Calculated properties

Crystal & Case & Functional & Remark & Result \\
\hline
substrate-free film of 6 cation layers cut parallel to (0001) from a wurtzite-type AlN crystal (P63mc) & 2×2 cell, with 1 × (F⁻ added on the positive face and H⁺ added on the negative face) per 33 Å² cell, faces named by its polarization as cut & r²SCAN+rVV10 & not checked against measurements; the film left that phase as it relaxed, and what it became depends on the search & mean F–cation bond length for 1-coordinated F at the positive polarization face 1.66 Å; Bader charge of F bound to 1 cation(s) on the +P face, averaged -0.87 e; mean M–(μ_3-N) bond distance on the face with positive bound charge 1.79 Å; mean Bader charge q$_{B}$ of μ_3-N at the surface on the positive side of the polarization -2.34 e; mean M–(μ_4-N) bond distance on the face with positive bound charge 1.88 Å; mean Bader charge q$_{B}$ of μ_4-N at the surface on the positive side of the polarization -2.41 e \\
unsupported (101) slab of rutile GeO$_{2}$ (space group P42/mnm) containing 6 cation layers & cell: 2×1, cell area: 46 Å², HF uptake: 5 per face per cell & r²SCAN+rVV10 & not checked against measurements; some molecules are loosely bound and turn easily; sensitive to the arrangement of H & mean bond length of F bound to 1 cation (at the face with the lower vacuum level) 1.76 Å; mean Bader charge of F bound to 1 cation (at the face with the lower vacuum level) -0.73 e; average M–F_2c bond length at the lower-vacuum-level surface 1.92 Å; avg. F Bader charge (bound to 2 cations, lower-E$_{vac}$ face) -0.74 e; average M–O_3c bond length at the lower-vacuum-level surface 1.88 Å; avg. O Bader charge (bound to 3 cations, lower-E$_{vac}$ face) -1.30 e \\